First-principles data

| compound | system | theory | remark | result |
|---|---|---|---|---|
| dissociation of adsorbed SiHCl3 into adsorbed SiCl3 and H on Rh(111) | - | RPBE//rev-vdW-DF2 | it probably has a faster way to split; no saddle, as the path falls straight to the products; the reactant is unbound in this method, so this means little; the top lies below the separated reactants or products | energy of the proposed path's top above the adsorbed reactant -0.11 eV |
| *MoO2Br2 → *MoOBr2 + *O on NH*-precovered Mo(110), 10.7 NH* nm⁻² | 1.12 nm² cell | rev-vdW-DF2 | this method missed its lab check on clean surfaces' barriers; the layer rearranges into a higher form than its reference, and a lower one may exist; no saddle, and the path may rise further | energy of the proposed path's top above the adsorbed reactant 0.56 eV; energy of the proposed path's top relative to the gas-phase reactant -2.23 eV |
| reaction Al(C2H5)(Cp)* → Al(C2H5)* + (Cp)* on Al-terminated γ-TiAl(110) | - | optB88-vdW//rev-vdW-DF2 | the same calculation in rev-vdW-DF2 missed its lab check; no saddle was found on the path | energy of the proposed path's top above the adsorbed reactant 0.09 eV |
| formation of SiHBr* and an adsorbed bromine atom from SiHBr2* on silicon-terminated C49-type TiSi2(021) (Miller indices for a < c < b) | - | RPBE//rev-vdW-DF2 | the surface itself rearranges; no saddle, as the path falls straight to the products | energy of the proposed path's top above the adsorbed reactant 0.58 eV |
| O2* → 2 O* on N/Ti-terminated TiN(100) | - | optB88-vdW//rev-vdW-DF2 | the same calculation in rev-vdW-DF2 missed its lab check; no saddle was found on the path | energy of the proposed path's top above the adsorbed reactant 0.01 eV; energy of the proposed path's top relative to the gas-phase reactant -3.19 eV |
| the reaction Al(C2H5)3* → Al(C2H5)2* + C2H5* on Al-terminated θ-CuAl2(001) precovered with 15.7 Al per nm² | 1.46 nm² cell | RPBE//rev-vdW-DF2 | the surface itself rearranges; no saddle, as the path falls straight to the products; the top lies below the separated reactants or products | energy of the proposed path's top above the adsorbed reactant -0.09 eV; energy of the proposed path's top relative to the gas-phase reactant -0.02 eV |
| dissociation of adsorbed SiH3SiHSiH3 into adsorbed SiH3SiH and SiH3 on the Si-terminated (112) surface of tetragonal WSi2 | - | RPBE//rev-vdW-DF2 | no saddle, as the path falls straight to the products | energy of the proposed path's top above the adsorbed reactant 0.58 eV |
| reaction Co(Me-amd)2* → Co(Me-amd)* + Me-amd* on Si-terminated CoSi2(111) | Me-amd: N,N'-dimethylacetamidinate | RPBE//rev-vdW-DF2 | no saddle, as the path falls straight to the products | energy of the proposed path's top above the adsorbed reactant 0.08 eV; energy of the proposed path's top relative to the gas-phase reactant -1.70 eV |
| bond-breaking step IrF6* → IrF5* + F* on aluminum-precovered iridium (111), 11.6 Al nm⁻² | 1.03 nm² cell | r²SCAN+rVV10//rev-vdW-DF2 | the same calculation in rev-vdW-DF2 missed its lab check on clean surfaces' barriers; the surface itself rearranges; an adsorbed state may be short-lived; it may split as it lands; the search may have missed a lower arrangement of the layer; no saddle was found on the path; further bonds break past the saddle | energy of the proposed path's top above the adsorbed reactant 0.00 eV |
| dissociation of adsorbed SiH2I into SiH2* and I* on Si-terminated NiSi2(111) | - | rev-vdW-DF2 | this method missed its lab check; no saddle, as the path falls straight to the products | energy of the proposed path's top above the adsorbed reactant 0.41 eV |
| reaction Ni(iPr-amd)2* → Ni(iPr-amd)* + iPr-amd* on Al/Ni-terminated NiAl(110) precovered with 0.6 iPr-amd per nm² | 1.64 nm² cell, iPr-amd: N,N'-diisopropylacetamidinate | optB88-vdW//rev-vdW-DF2 | the same calculation in rev-vdW-DF2 missed its lab check on clean surfaces' barriers; the barrier may be far too high, as the top wasn't joined to the reactant; no saddle, as the path falls straight to the products | energy of the proposed path's top above the adsorbed reactant 0.31 eV |
| NiF2* dissociation to NiF* + F* on Ni-terminated δ-Ni2Si(100) (cell axes ordered b < a < c) | - | RPBE//rev-vdW-DF2 | a pose with a barely broken bond is lower; no saddle, as the path falls straight to the products | energy of the proposed path's top above the adsorbed reactant 0.01 eV |
| the reaction Ir(cyclo[C(CHCH3)CHCHCHCH])(cod)* → Ir(cod)* + cyclo[C(CHCH3)CHCHCHCH]* on Si-terminated IrSi(011) (axes b < a < c) | cod: 1,5-cyclooctadiene | RPBE//rev-vdW-DF2 | no saddle was found on the path | energy of the proposed path's top above the adsorbed reactant 0.14 eV |
| reaction (Cp)* → cyclo[CCHCHCHCH]* + H* on Si-terminated PtSi(011) (axes b < a < c) | - | rev-vdW-DF2 | this method missed its lab check; no saddle, as the path falls straight to the products | energy of the proposed path's top above the adsorbed reactant 1.38 eV |
| the reaction RuH(PF3)4* → RuH(PF3)3* + PF3* on Ru/Si-terminated CsCl-type RuSi(110) | - | optB88-vdW//rev-vdW-DF2 | the same calculation in rev-vdW-DF2 missed its lab check; no saddle was found on the path | energy of the proposed path's top above the adsorbed reactant 0.22 eV |
| reaction Al(CH3CH(CH2)CH3)2(CH3)* → Al(CH3CH(CH2)CH3)2* + CH3* on Al-terminated Al3Ti(110) | - | rev-vdW-DF2 | this method missed its lab check; no saddle, as the path falls straight to the products; further bonds break past the saddle; the top lies below the separated reactants or products | energy of the proposed path's top above the adsorbed reactant -0.01 eV; energy of the proposed path's top relative to the gas-phase reactant -1.05 eV |
| reaction Ru(chd)(CO)2* → Ru(CO)2* + chd* on Al-terminated RuAl(100) | chd: 1,3-cyclohexadiene | RPBE//rev-vdW-DF2 | no saddle was found on the path | energy of the proposed path's top above the adsorbed reactant 0.61 eV |
| dissociation of Rh(CH3C(CH2)CH3)(PF3)2* into Rh(PF3)2* and CH3C(CH2)CH3* on Al/Rh-terminated RhAl(110) | - | optB88-vdW//rev-vdW-DF2 | the same calculation in rev-vdW-DF2 missed its lab check; a bond is so stretched that an adsorbate may be little more than its pieces; no saddle was found on the path | energy of the proposed path's top above the adsorbed reactant 0.00 eV |
| dissociation of adsorbed SiH4 into adsorbed SiH3 and H on Ru(10-11) | - | r²SCAN+rVV10//rev-vdW-DF2 | the same calculation in rev-vdW-DF2 missed its lab check; a stray imaginary mode, so a lower structure may lie near; it probably has a faster way to split; no saddle was found on the path; further bonds break past the saddle | energy of the proposed path's top above the adsorbed reactant 0.00 eV; energy of the proposed path's top relative to the gas-phase reactant -2.57 eV |
| the reaction Cu(hfac)(cod)* → Cu(cod)* + hfac* on Cu(111) | cod: 1,5-cyclooctadiene, hfac: hexafluoroacetylacetonate | optB88-vdW//rev-vdW-DF2 | the same calculation in rev-vdW-DF2 missed its lab check; no saddle was found on the path | energy of the proposed path's top above the adsorbed reactant 0.18 eV; energy of the proposed path's top relative to the gas-phase reactant -1.17 eV |
| Al(CH3)3* dissociation into Al(CH3)2* and CH3* on the Al/Ir-terminated IrAl(110) surface | - | r²SCAN+rVV10//rev-vdW-DF2 | the same calculation in rev-vdW-DF2 missed its lab check; a bond is so stretched that an adsorbate may be little more than its pieces; the path may not begin at the reactant's pose; no saddle was found on the path | energy of the proposed path's top above the adsorbed reactant 0.00 eV |
| the reaction SiHF2* → SiF2* + H* on Si-terminated tetragonal MoSi2(112) | - | RPBE//rev-vdW-DF2 | no saddle, as the path falls straight to the products | energy of the proposed path's top above the adsorbed reactant 0.60 eV |
| the reaction Co(acac)3* → Co(acac)2* + acac* on Co/Si-terminated CoSi(100) | acac: acetylacetonate | RPBE//rev-vdW-DF2 | no saddle, and the path may rise further; the reactant is unbound in this method, so this means little | energy of the proposed path's top above the adsorbed reactant 0.48 eV |
| the reaction SiH3F* → SiH2F* + H* on Ni/Si-terminated NiSi(111) | - | optB88-vdW//rev-vdW-DF2 | the same calculation in rev-vdW-DF2 missed its lab check; no saddle was found on the path | energy of the proposed path's top above the adsorbed reactant 0.20 eV; energy of the proposed path's top relative to the gas-phase reactant -0.14 eV |